First-principles data

Q: What does r2SCAN give for EuZrN2 in R-3m?
A: The net magnetization is 0.00 μB/atom.

Task: estimate the an optimally tuned hybrid (PBE-based, with a spin-orbit correction) result for tetragonal FIPb in P4/nmm.
Answer: calculated E$_g$^dir − E$_g$ (optimally tuned hybrid) 0.00 eV

Q: What does r2SCAN+rVV10 give for orthorhombic F$_7$LaMo in Pmmn?
A: The net magnetization is 0.00 μB/atom.

Task: estimate the r2SCAN+rVV10 result for orthorhombic MgP$_2$Rb$_2$Sr in Ibam.
Answer: heat of formation -0.81 eV/atom

Q: What does r2SCAN+U+rVV10 give for monoclinic F$_5$NiOV in Pc?
A: The net magnetization is 0.00 μB/atom.

Task: estimate the r2SCAN result for orthorhombic InLa$_2$Sn$_2$ in Pbam.
Answer: net magnetization 0.00 μB/atom

Q: What does PBE give for spinel Al$_2$S$_4$Zn?
A: The net magnetization is 0.00 μB/atom.

Q: What does r2SCAN give for tetragonal AgF$_4$Ho in I4$_1$/amd (remark: 4f moments left out)?
A: The net magnetization is 0.00 μB/atom.

Q: What does r2SCAN give for tetragonal Al$_4$CoNi$_2$ in P4/mmm (remark: the magnetic order is undecided)?
A: The highest magnetic moment on any atom is 1.22 μB, the saturation magnetic polarisation J$_s$ is 0.18 T, the abs((N_↑ − N_↓)/(N_↑ + N_↓)) at E$_F$ is 8 % and the min(E$_{non}$-FM) − E$_{FM}$ is 2.7 meV per magnetic atom.

Task: estimate the r2SCAN+U result for orthorhombic perovskite CoF$_3$Na.
Answer: crystallographic density D$_x$ 3.94 g/cm^3 and ΔE vs. competing phases -23 meV/atom

Q: What does r2SCAN give for monoclinic CsTe$_2$Ti in C2/m?
A: The mean atomic volume is 34.4 Å³ per atom.

Q: What does r2SCAN give for orthorhombic InNaSn$_2$ in P2$_1$2$_1$2$_1$?
A: The mean atomic volume is 30.0 Å³ per atom.

Task: estimate the PBE result for rhombohedral NiS$_6$Ti$_3$ in R$\bar{3}$.
Answer: heat of formation -1.22 eV/atom

Task: estimate the PBE result for tetragonal SbSiV in P4/nmm.
Answer: G 104 GPa and E 246 GPa

Task: estimate the PBE result for AgBrCl8 in Pccm.
Answer: net magnetization 0.00 μB/atom

Task: estimate the r2SCAN result for MgNi2GaH in P4/mmm.
Answer: calculated E$_{gap}$ 0.00 eV